Within r2SCAN, orthorhombic CoLa8NiRh2 (Cmmm) is found to have a DOS at the Fermi level of 0.82 per eV per atom.

tetragonal CdCs2Se4Sn (I-42m) was studied in r2SCAN+rVV10, where its E_form equals -1.0 eV per atom.

Within r2SCAN+U, Zn2Ni9O13 (C2/m) is found to have a N_3d(EF) of Zn in states/(eV·Zn atom) of 0.12, a N_3d(EF) of Ni in states/(eV·Ni atom) of 0.12 and a N_2p(EF) of O in states/(eV·O atom) of 0.22.

Within r2SCAN, monoclinic Co2FeGe4 (C2/m) is found to have an E_form of 0.1 eV per atom.

Within r2SCAN, orthorhombic Pd4Sc3Si4 (Immm) is found to have a Re(ε) at 633 nm of 5.8 and an imaginary dielectric function ε2(633 nm) of 20.

Within r2SCAN+rVV10, RbPbScCl6 (P-31c) is found to have an E_form of -2.1 eV per atom.

Within r2SCAN, cubic Ag3O4Sr (Pm-3n) is found to have an ε2 at 0.5 eV excluding the intraband (Drude) term of 51, an ε2 at 0.75 eV excluding the intraband (Drude) term of 8.2, an ε2 at 1 eV excluding the intraband (Drude) term of 11, an ε2 at 1.25 eV excluding the intraband (Drude) term of 6.0, an ε2 at 1.5 eV excluding the intraband (Drude) term of 1.3 and an ε2 at 2 eV excluding the intraband (Drude) term of 3.3.

LiThF5 (I41/a) was studied in r2SCAN, where its avg. Bader vol. (Li) equals 3.0 Å^3, its avg. Bader vol. (Th) equals 16.2 Å^3 and its avg. Bader vol. (F) equals 14.1 Å^3.